Relaxed structures from a DFT study of these cases:
- a Ga vacancy with added H near the interface of amorphous HfO2 on amorphous InGaZnO4
- a Ga vacancy near the interface of amorphous HfO2 on amorphous InGaZnO4

They can include metastable forms and reference structures, such as a clean host or a free molecule. Learned potentials proposed many of the starting structures, and made any amorphous part.

A periodic cell (Ga19Hf40In20O160Zn20, charge -1), relaxed in r2SCAN:
259
Lattice="11 0 0 0 11 0 0 0 26.3517" pbc="T T T"
O 7.887 1.075 0.055
O 6 8.403 0.134
In 1.683 9.325 0.259
O 5.18 0.113 0.436
O 4.342 5.682 0.422
Ga 0.789 4.34 0.702
O 3.386 8.262 0.669
O 10.268 5.554 0.798
In 9.57 2.087 0.937
Zn 5.185 2.043 1.015
O 0.137 7.925 1.197
O 7.593 9.797 1.527
Zn 6.867 7.441 1.605
O 7.089 5.398 1.736
In 4.848 9.593 1.79
In 1.857 1.055 1.882
O 0.659 2.808 1.943
In 9.644 9.526 1.907
O 0.733 10.268 1.896
O 1.734 5.383 1.988
Zn 7.246 0.631 2.051
Ga 8.936 5.493 2.149
In 3.584 6.571 2.146
O 3.602 2.21 2.202
O 6.59 2.451 2.32
O 8.647 7.409 2.365
O 9.162 3.659 2.606
Ga 0.614 6.807 2.597
O 9.231 0.844 2.692
O 3.229 10.543 2.736
O 5.234 7.767 2.796
Zn 2.915 3.828 2.914
Zn 6.129 4.178 3.043
O 2.002 7.812 3.222
O 5.813 10.93 3.337
O 4.434 4.936 3.492
O 10.347 5.915 3.631
Ga 1.78 9.658 3.572
Zn 4.236 1.046 3.744
In 10.993 3.825 3.748
Zn 8.157 2.403 3.856
O 10.15 9.243 3.957
O 1.22 0.558 4.123
O 1.859 3.972 4.533
In 8.919 7.574 4.551
In 10.198 0.259 4.655
O 7.288 6.015 4.841
In 5.574 7.239 4.772
Ga 6.726 10.408 4.826
O 7.122 8.671 4.944
O 6.725 3.211 4.96
O 10.135 2.517 5.108
O 3.614 6.62 5.243
O 8.14 0.591 5.256
O 2.51 9.555 5.302
O 3.7 1.992 5.409
In 3.424 4.574 5.716
O 5.612 0.063 6.12
In 2.089 0.569 6.096
Ga 7.068 4.636 6.06
Zn 5.45 2.075 6.17
Ga 2.898 8.007 6.183
O 9.73 7.491 6.457
O 0.078 10.601 6.591
O 4.734 8.342 6.747
Ga 10.712 3.07 6.792
O 5.399 4.956 6.87
Ga 7.978 1 7.084
O 0.083 4.811 7.082
Zn 0.076 8.709 7.163
O 8.336 4.715 7.356
Ga 4.778 10.073 7.399
O 1.087 1.952 7.467
Ga 9.646 5.996 7.5
O 1.685 7.636 7.462
O 6.679 2.144 7.662
O 9.362 2.168 7.72
Zn 5.623 6.899 7.678
O 2.914 4.557 7.769
O 3.05 10.606 7.777
O 8.607 10.577 8.037
Zn 1.389 5.865 8.309
In 10.552 0.486 8.495
O 7.267 7.255 8.585
Zn 2.306 2.87 8.657
Ga 4.757 4.359 8.7
O 5.781 10.327 8.86
O 4.246 2.562 8.976
In 8.133 3.388 9.104
O 10.396 6.537 9.065
O 4.61 6.255 9.2
In 7.506 9.206 9.157
O 0.433 9.595 9.27
Zn 5.762 1.278 9.356
Ga 2.27 10.005 9.352
O 6.4 4.471 9.675
O 3.467 8.803 10.082
O 2.007 5.949 10.25
O 10.154 1.401 10.293
O 2.129 0.44 10.431
O 7.329 1.906 10.39
Ga 3.454 6.999 10.428
O 1.779 3.051 10.542
In 6.5 6.421 10.465
O 9.259 4.308 10.594
O 8.832 9.582 10.745
Ga 9.877 6.13 10.775
O 6.286 8.61 10.989
Ga 10.684 9.248 10.986
O 5.104 0.517 11.115
In 3.507 1.803 11.217
Ga 4.807 9.743 11.155
Ga 1.607 4.611 11.445
In 8.624 0.646 11.482
Zn 0.682 1.247 11.498
O 8.23 6.665 11.609
O 4.685 3.406 11.66
O 10.818 7.591 11.659
Zn 6.555 2.986 11.906
O 4.564 6.505 11.875
O 0.052 5.235 12.197
O 10.821 10.585 12.247
In 9.685 3.596 12.554
In 7.937 8.67 12.566
Ga 4.434 4.861 12.758
O 4.001 9.38 12.764
O 8.173 2.23 12.957
O 0.402 2.491 13.022
O 2.581 4.369 13.022
O 7.774 10.699 13.176
O 2.953 1.224 13.286
O 6.256 4.465 13.325
Zn 4.965 7.892 13.423
Zn 7.446 5.966 13.737
Hf 10.718 6.729 13.718
O 6.751 7.692 13.894
O 9.609 8.327 13.928
O 9.18 5.111 13.951
Zn 10.451 10.061 14.049
Hf 2.082 2.727 14.14
O 1.58 7.25 14.132
Zn 3.383 10.492 14.163
O 4.332 5.594 14.582
Hf 7.829 1.006 14.748
O 1.279 9.963 14.996
O 6.199 2.315 15.188
O 9.589 0.214 15.341
O 4.395 8.257 15.314
Hf 5.578 4.226 15.403
Hf 2.96 6.843 15.426
O 9.062 2.654 15.655
O 3.655 2.956 15.666
O 1.266 0.254 15.768
O 0.972 2.688 15.798
O 7.173 5.4 15.825
O 10.517 6.106 15.752
O 6.601 10.87 15.927
O 4.029 10.741 15.976
Hf 9.124 4.615 16.072
O 2.05 5.249 16.23
Hf 4.942 1.363 16.523
Hf 5.627 9.167 16.636
Hf 10.522 1.5 16.664
O 7.305 8.082 16.988
Hf 1.012 9.579 17.048
O 2.145 7.783 17.103
O 10.582 8.114 17.335
Hf 2.105 3.453 17.354
O 10.838 4.198 17.449
O 5.422 4.316 17.406
Hf 0.603 6.276 17.463
O 4.881 7.409 17.828
O 8.337 4.751 17.928
O 10.477 10.659 17.853
Hf 6.616 6.143 18.03
O 6.038 1.519 18.16
O 3.602 2.263 18.192
Hf 8.835 8.702 18.21
O 9.364 1.991 18.273
O 2.353 10.218 18.302
O 1.121 1.912 18.359
O 5.127 9.91 18.549
O 2.084 5.08 18.709
O 7.944 10.425 18.685
Hf 3.531 8.495 19.043
Hf 5.276 3.271 19.218
Hf 9.798 3.831 19.219
O 7.992 7.161 19.224
O 10.564 6.018 19.282
Hf 9.574 0.473 19.621
Hf 2.577 0.858 19.603
O 5.754 5.363 19.692
O 1.622 7.794 19.72
Hf 6.291 0.224 19.81
O 9.9 8.798 20.028
O 6.862 2.601 20.261
O 4.557 1.299 20.373
Hf 1.33 5.745 20.433
O 0.445 0.159 20.54
O 8.605 4.8 20.492
O 2.984 9.975 20.618
O 9.656 2.243 20.733
O 0.397 3.999 20.718
O 4.245 7.64 20.69
O 4.12 3.839 20.792
Hf 9.206 6.705 20.874
O 8.075 0.205 21.01
Hf 0.705 9.132 21.061
O 2.233 1.97 21.319
O 5.963 9.899 21.49
Hf 4.648 5.733 21.565
Hf 7.599 3.613 21.804
O 0.098 6.984 21.775
Hf 0.341 2.232 21.851
O 7.903 7.811 21.912
O 2.529 5.955 22.008
Hf 4.105 2.347 22.306
O 6.461 5.23 22.281
Hf 4.132 9.246 22.264
Hf 7.872 9.772 22.43
O 2.022 8.703 22.603
O 10.066 9.535 22.585
O 4.013 0.253 22.841
O 8.866 5.516 22.847
O 6.144 2.475 22.905
O 5.036 7.397 23.113
O 4.105 4.294 23.2
O 8.754 2.813 23.288
O 0.575 0.798 23.444
O 0.401 3.388 23.509
Hf 1.492 6.969 23.456
Hf 7.205 6.711 23.579
O 8.5 0.076 24.046
O 7.193 8.76 24.142
O 3.218 2.139 24.292
Hf 9.649 4.411 24.368
Hf 10.383 10.402 24.392
O 6.109 0.311 24.549
O 3.926 9.289 24.513
Hf 7.293 2.004 24.572
O 0.059 6.013 24.588
O 2.906 6.343 24.718
Hf 4.109 0.263 24.87
O 5.854 5.844 24.9
O 0.596 8.615 24.917
Hf 1.164 2.058 24.98
Hf 3.927 4.337 25.155
O 8.469 6.421 25.223
Hf 4.543 7.424 25.293
O 8.115 3.686 25.542
O 5.485 3.065 25.737
Hf 7.25 10.03 25.792
O 10.805 0.76 25.939
O 10.669 3.29 25.908
Hf 10.132 7.27 25.872
O 9.282 9.245 25.93
O 2.18 3.702 26.002
O 2.367 0.387 26.116
Zn 6.684 4.762 26.311

A periodic cell (Ga19Hf40In20O160Zn20, charge -1), relaxed in r2SCAN:
259
Lattice="11 0 0 0 11 0 0 0 26.3517" pbc="T T T"
O 7.957 1.103 0.026
O 6.057 8.404 0.082
O 4.393 5.712 0.346
In 1.708 9.375 0.275
O 5.237 0.128 0.433
O 3.429 8.304 0.612
Ga 0.817 4.325 0.746
O 10.315 5.568 0.792
Zn 5.236 2.065 1.014
In 9.644 2.055 0.994
O 0.155 7.948 1.198
O 7.607 9.791 1.502
Zn 6.91 7.433 1.566
O 7.156 5.381 1.659
In 4.901 9.604 1.776
In 1.885 1.099 1.937
In 9.655 9.496 1.936
O 0.76 10.287 1.912
O 0.661 2.825 1.996
O 1.791 5.396 2
In 3.615 6.612 2.036
Zn 7.287 0.61 2.083
Ga 8.987 5.488 2.143
O 3.656 2.248 2.231
O 6.622 2.408 2.367
O 8.653 7.381 2.405
Ga 0.666 6.831 2.592
O 9.267 0.757 2.667
O 9.197 3.675 2.663
O 5.268 7.773 2.74
O 3.266 10.56 2.702
Zn 3.101 3.909 2.975
Zn 6.25 4.168 3.009
O 2.073 7.83 3.193
O 4.617 5.095 3.393
O 5.837 10.87 3.385
O 10.413 5.947 3.632
Ga 1.839 9.669 3.563
Zn 4.284 1.025 3.732
Zn 8.239 2.366 3.941
In 0.027 3.889 3.882
O 10.159 9.157 3.978
O 1.234 0.521 4.129
O 1.976 3.914 4.522
In 5.578 6.972 4.632
In 8.948 7.489 4.635
In 10.205 0.164 4.657
Ga 6.749 10.256 4.836
O 7.343 5.86 4.913
O 7.08 8.5 4.923
O 10.129 2.359 4.988
O 6.79 3.11 5.057
O 8.155 0.454 5.239
O 3.623 6.554 5.326
O 2.539 9.556 5.301
O 3.722 1.832 5.427
In 3.227 4.605 5.955
In 2.062 0.572 6.101
Zn 5.426 2.086 6.182
Ga 7.071 4.531 6.195
Ga 2.943 8.027 6.176
O 5.865 10.994 6.298
O 10.833 4.695 6.503
O 9.732 7.428 6.587
O 0.084 10.521 6.597
Ga 10.544 2.947 6.712
O 4.723 8.355 6.774
O 5.314 4.748 6.913
Ga 7.73 0.854 7.056
Zn 0.109 8.631 7.223
O 0.98 1.958 7.459
Ga 9.769 5.834 7.53
O 1.777 7.646 7.513
Ga 4.787 10.054 7.452
O 9.176 2.071 7.592
O 8.256 4.686 7.578
Zn 5.513 6.857 7.692
O 6.535 2.086 7.774
O 3.092 10.728 7.773
O 2.751 4.558 7.943
O 8.476 10.502 8.053
In 10.407 0.444 8.411
O 7.097 7.184 8.685
Zn 2.095 2.887 8.775
Ga 4.731 4.298 8.805
Zn 2.46 6.369 8.816
O 5.672 10.211 9.023
O 4.466 6.15 9.146
O 4.079 2.583 9.187
In 8.092 3.239 9.199
O 10.286 6.186 9.238
In 7.497 9.095 9.199
O 0.381 9.664 9.28
Ga 2.187 10.234 9.311
Zn 5.591 1.241 9.433
O 6.313 4.365 9.912
O 3.222 8.9 10.028
O 9.945 1.51 10.109
O 1.868 0.729 10.284
O 7.156 1.817 10.44
In 6.168 6.419 10.539
O 1.616 3.297 10.65
O 2.225 6.28 10.735
Ga 9.532 5.79 10.824
O 8.895 9.458 10.759
Ga 4.734 9.702 10.913
O 8.993 4.036 10.998
O 6.191 8.585 11.046
O 4.824 0.466 11.15
Ga 10.748 9.49 11.074
In 3.348 1.869 11.282
In 8.55 0.656 11.45
Zn 0.427 1.676 11.368
Ga 2.524 7.919 11.524
Ga 1.496 4.843 11.602
O 8.075 6.659 11.587
Zn 6.524 3.163 11.824
O 0.755 8.283 11.997
O 4.587 3.281 12.085
O 4.652 6.495 12.082
O 10.921 5.655 12.179
O 10.529 10.95 12.228
In 7.844 8.604 12.501
O 3.631 9.109 12.545
Ga 4.337 4.896 12.891
O 7.333 10.593 12.874
O 8.013 2.122 13.01
O 0.305 2.698 13.096
In 9.454 3.623 13.083
O 2.44 4.482 13.186
O 2.715 1.139 13.261
O 6.399 4.484 13.398
Zn 4.96 7.922 13.407
O 9.624 8.487 13.687
Hf 10.899 7.019 13.808
Zn 7.372 6.1 13.875
O 9.249 5.512 14.017
Zn 10.341 10.261 14.039
O 6.731 7.876 14.108
Zn 2.956 10.269 14.063
Hf 2.037 2.697 14.197
O 1.941 7.358 14.39
Hf 7.299 0.764 14.455
O 4.431 5.536 14.71
O 1.409 8.727 14.682
O 5.996 2.163 15.162
O 4.331 8.511 15.207
O 0.552 0.007 15.292
O 8.976 0.29 15.289
O 9.364 3.054 15.348
Hf 5.699 4.117 15.391
O 3.617 2.989 15.632
O 6.005 10.719 15.682
O 10.711 6.395 15.773
O 7.259 5.373 15.865
Hf 3.516 6.82 15.945
O 3.168 10.923 15.915
O 1.038 2.511 15.955
Hf 9.321 4.874 16.075
Hf 10.304 1.433 16.326
Hf 4.587 1.225 16.45
O 2.153 5.397 16.353
Hf 5.847 8.9 16.541
Hf 1.259 9.844 16.778
O 7.542 7.959 16.96
O 5.052 7.01 17.273
O 2.388 7.987 17.286
O 10.797 8.371 17.342
Hf 2.024 3.59 17.413
O 5.589 4.166 17.395
O 10.992 4.439 17.396
Hf 0.773 6.531 17.554
O 10.728 10.918 17.726
O 8.504 4.76 17.916
O 5.829 1.341 18.044
Hf 6.826 5.982 18.02
O 9.44 2.068 18.088
O 3.492 2.284 18.145
Hf 8.985 8.698 18.236
O 5.177 9.631 18.348
O 2.329 10.478 18.357
O 8.018 10.443 18.506
O 2.168 5.247 18.8
O 1.082 2.459 18.886
Hf 10.034 3.796 19.146
Hf 3.417 8.729 19.125
Hf 5.257 3.176 19.158
O 10.617 6.133 19.283
O 8.114 7.168 19.257
Hf 9.702 0.502 19.484
O 5.822 5.311 19.633
Hf 6.371 0.231 19.725
Hf 2.503 1.062 19.668
O 1.578 7.891 19.764
O 9.981 9.178 19.95
O 6.871 2.457 20.143
O 4.538 1.305 20.333
O 8.682 4.691 20.405
Hf 1.366 5.842 20.503
O 0.528 0.289 20.567
O 9.713 2.246 20.615
O 4.277 7.654 20.578
O 3.007 10.033 20.64
O 4.181 3.835 20.761
O 8.144 0.191 20.877
O 0.341 4.172 20.894
Hf 9.254 6.549 20.909
Hf 0.713 9.251 21.102
O 6.014 9.921 21.389
O 2.261 2.067 21.482
Hf 4.717 5.741 21.5
Hf 7.645 3.53 21.686
O 0.106 7.083 21.793
Hf 0.331 2.298 21.868
O 8.019 7.821 21.864
O 2.603 6.031 22.029
O 6.553 5.223 22.186
Hf 4.156 2.371 22.31
Hf 4.202 9.272 22.26
Hf 7.959 9.78 22.342
O 2.088 8.767 22.611
O 10.129 9.58 22.576
O 4.09 0.273 22.836
O 8.934 5.522 22.797
O 6.234 2.466 22.855
O 5.107 7.411 23.034
O 8.878 2.801 23.154
O 4.18 4.313 23.171
O 0.583 0.841 23.452
Hf 7.261 6.727 23.525
Hf 1.536 7.043 23.469
O 0.468 3.419 23.558
O 8.547 0.114 23.985
O 7.239 8.803 24.062
O 3.282 2.166 24.306
Hf 9.73 4.413 24.317
Hf 10.416 10.431 24.405
O 6.16 0.351 24.55
Hf 7.417 1.98 24.5
O 4.024 9.31 24.471
O 0.103 6.04 24.569
O 2.948 6.379 24.694
O 5.915 5.872 24.835
Hf 4.165 0.287 24.872
O 0.638 8.644 24.918
Hf 1.212 2.067 25
Hf 3.949 4.343 25.132
O 8.515 6.463 25.17
Hf 4.606 7.436 25.24
O 8.13 3.718 25.377
O 5.501 3.112 25.758
Hf 7.287 10.041 25.765
O 10.678 3.283 25.931
Hf 10.171 7.279 25.857
O 9.306 9.259 25.902
O 10.869 0.748 25.952
O 2.205 3.72 26.013
O 2.425 0.413 26.121
Zn 6.723 4.76 26.24

A periodic cell (Ga19Hf40In20O160Zn20, charge -1), relaxed in r2SCAN:
259
Lattice="11 0 0 0 11 0 0 0 26.3517" pbc="T T T"
O 7.926 1.105 0.035
O 6.032 8.415 0.139
In 1.685 9.32 0.29
O 5.193 0.117 0.449
O 4.378 5.708 0.426
Ga 0.785 4.357 0.68
O 3.407 8.274 0.686
O 10.268 5.581 0.82
Zn 5.195 2.059 1.014
In 9.612 2.075 0.957
O 0.118 7.944 1.215
O 7.652 9.815 1.506
Zn 6.884 7.451 1.616
O 7.117 5.409 1.716
In 4.843 9.602 1.806
In 1.879 1.051 1.903
O 0.678 2.815 1.937
O 0.739 10.272 1.937
Zn 7.268 0.645 2.02
O 1.747 5.402 1.95
In 9.657 9.496 1.964
O 3.614 2.208 2.214
Ga 8.951 5.52 2.182
In 3.61 6.57 2.164
O 6.603 2.46 2.328
O 8.637 7.427 2.443
O 9.172 3.675 2.607
Ga 0.629 6.801 2.597
O 9.238 0.88 2.739
O 5.261 7.776 2.817
O 3.236 10.54 2.802
Zn 2.882 3.829 2.89
Zn 6.146 4.194 3.024
O 2.011 7.812 3.233
O 5.852 10.939 3.291
O 4.436 4.904 3.456
Ga 1.752 9.662 3.6
In 10.991 3.821 3.747
O 10.363 5.933 3.655
Zn 4.268 1.05 3.764
Zn 8.14 2.436 3.854
O 10.18 9.264 4.023
O 1.216 0.62 4.138
O 1.84 4.079 4.519
In 8.953 7.58 4.638
In 10.186 0.319 4.681
In 5.63 7.268 4.799
Ga 6.71 10.438 4.824
O 7.343 6.046 4.931
O 6.757 3.275 4.977
O 7.154 8.714 4.995
O 10.131 2.633 5.194
O 3.683 6.579 5.221
O 8.107 0.625 5.283
O 3.704 2.125 5.387
O 2.389 9.536 5.353
In 3.512 4.497 5.655
O 5.391 0.062 5.941
In 2.071 0.645 6.106
Zn 5.472 2.084 6.133
Ga 7.131 4.65 6.145
Ga 2.89 7.952 6.118
O 9.746 7.519 6.573
O 0.078 10.681 6.58
O 4.692 8.344 6.733
Ga 10.676 3.2 6.893
O 5.435 4.937 6.905
Zn 0.163 8.771 7.049
Ga 7.994 1.024 7.123
Ga 4.7 10.098 7.331
O 1.675 7.552 7.392
O 1.074 2.042 7.457
O 8.359 4.751 7.49
O 6.637 2.115 7.638
O 10.978 4.883 7.558
O 9.338 2.209 7.736
O 2.964 4.505 7.702
Zn 5.517 6.877 7.681
Ga 9.535 6.157 7.778
O 3 10.653 7.791
O 8.63 10.579 8.029
Zn 1.589 5.8 8.256
In 10.576 0.512 8.497
O 7.208 7.212 8.521
Zn 2.288 2.894 8.694
Ga 4.812 4.301 8.706
O 5.811 10.355 8.699
O 4.225 2.558 9.005
In 7.444 9.18 9.064
O 0.431 9.504 9.114
O 4.568 6.18 9.232
Zn 5.737 1.263 9.326
In 8.254 3.347 9.251
O 9.982 6.879 9.445
Ga 2.241 10.015 9.386
O 6.445 4.423 9.726
O 3.428 8.755 10.018
O 10.133 1.504 10.202
O 1.902 5.956 10.272
O 1.974 0.459 10.416
O 7.313 1.833 10.371
In 6.462 6.4 10.446
Ga 10.42 8.596 10.375
Ga 3.399 6.956 10.452
O 1.781 3.096 10.57
O 8.794 9.433 10.634
O 9.21 4.229 10.899
O 6.209 8.549 10.913
O 4.943 0.455 10.959
Ga 9.769 5.995 11.133
Ga 4.761 9.692 11.135
In 3.43 1.803 11.221
In 8.661 0.584 11.422
Ga 1.548 4.601 11.549
Zn 0.541 1.2 11.564
O 4.699 3.348 11.712
O 8.074 6.631 11.745
Zn 6.587 3.022 11.85
O 10.779 7.609 11.828
O 4.501 6.462 11.903
O 10.395 10.811 12.32
O 0.075 5.248 12.432
In 7.865 8.626 12.554
O 3.871 9.333 12.686
Ga 4.432 4.809 12.8
O 7.29 10.608 12.828
O 8.063 2.16 12.971
In 9.636 3.571 13.019
O 0.425 2.51 13.092
O 2.6 4.315 13.09
O 2.957 1.196 13.268
O 6.295 4.469 13.352
Zn 4.825 7.861 13.408
Zn 7.353 6.068 13.858
Hf 10.801 6.991 13.884
O 9.2 5.449 14.017
O 6.608 7.811 14.036
O 9.447 8.429 14.004
Zn 10.307 10.163 14.065
Zn 3.271 10.364 14.133
Hf 2.098 2.645 14.21
Hf 7.309 0.774 14.421
O 1.859 7.246 14.418
O 4.408 5.577 14.627
O 1.22 8.568 14.698
O 6.026 2.184 15.146
O 8.928 0.293 15.33
O 9.441 3 15.307
O 4.247 8.506 15.258
O 0.512 10.942 15.341
Hf 5.622 4.122 15.404
O 3.659 3.006 15.663
O 6 10.712 15.656
O 7.217 5.325 15.858
O 10.634 6.303 15.851
Hf 3.458 6.777 15.928
O 3.183 10.97 15.948
O 1.076 2.436 15.977
Hf 9.274 4.796 16.071
Hf 10.309 1.389 16.325
O 2.138 5.322 16.376
Hf 4.627 1.232 16.462
Hf 5.8 8.884 16.529
Hf 1.181 9.75 16.79
O 7.503 7.95 16.951
O 5.023 6.958 17.251
O 2.342 7.919 17.299
Hf 1.995 3.522 17.446
O 5.548 4.12 17.407
O 10.97 4.354 17.425
O 10.764 8.296 17.385
Hf 0.741 6.449 17.574
O 10.629 10.816 17.76
O 8.457 4.711 17.922
Hf 6.775 5.944 18.015
O 5.837 1.308 18.07
O 9.42 2.058 18.082
O 3.483 2.23 18.165
Hf 8.943 8.656 18.235
O 5.138 9.595 18.343
O 2.263 10.402 18.356
O 8.002 10.402 18.566
O 2.144 5.182 18.83
O 1.063 2.348 18.908
Hf 3.383 8.679 19.124
Hf 5.224 3.144 19.181
Hf 9.979 3.812 19.172
O 8.033 7.115 19.229
O 10.598 6.054 19.302
Hf 9.639 0.542 19.455
O 5.785 5.258 19.648
Hf 2.485 0.987 19.661
Hf 6.342 0.201 19.759
O 1.558 7.831 19.79
O 9.891 8.796 20.057
O 6.853 2.433 20.153
O 4.525 1.272 20.351
O 8.659 4.728 20.442
Hf 1.343 5.788 20.529
O 0.418 0.183 20.558
O 9.657 2.252 20.623
O 4.254 7.614 20.592
O 3.002 9.994 20.634
O 4.139 3.796 20.788
O 8.131 0.161 20.901
O 0.343 4.106 20.899
Hf 9.221 6.638 20.89
Hf 0.641 9.16 21.114
O 5.98 9.901 21.41
O 2.227 1.971 21.482
Hf 4.684 5.708 21.517
Hf 7.613 3.53 21.675
O 0.099 7.02 21.841
Hf 0.302 2.25 21.851
O 7.915 7.809 21.88
O 2.584 5.993 22.059
O 6.51 5.194 22.222
Hf 4.118 2.328 22.324
Hf 4.165 9.229 22.268
Hf 7.911 9.766 22.369
O 2.051 8.733 22.61
O 10.073 9.528 22.609
O 8.905 5.559 22.817
O 4.064 0.225 22.852
O 6.192 2.439 22.852
O 5.07 7.383 23.061
O 8.819 2.804 23.16
O 4.145 4.275 23.201
O 0.552 0.81 23.458
O 0.427 3.382 23.538
Hf 7.214 6.709 23.541
Hf 1.521 7.011 23.491
O 8.513 0.105 24.005
O 7.193 8.785 24.097
O 3.244 2.113 24.32
Hf 9.688 4.409 24.291
Hf 10.385 10.411 24.412
Hf 7.357 1.987 24.504
O 3.97 9.269 24.508
O 6.126 0.335 24.57
O 0.086 6.009 24.604
O 2.934 6.358 24.739
Hf 4.129 0.247 24.887
O 5.869 5.851 24.879
O 0.619 8.619 24.93
Hf 1.181 2.059 24.984
Hf 3.948 4.348 25.157
O 8.471 6.456 25.198
Hf 4.577 7.422 25.305
O 8.109 3.713 25.395
O 5.496 3.098 25.756
Hf 7.272 10.03 25.775
O 10.654 3.302 25.91
Hf 10.134 7.267 25.862
O 9.288 9.245 25.893
O 10.833 0.757 25.962
O 2.188 3.714 25.992
O 2.388 0.358 26.141
Zn 6.723 4.761 26.282
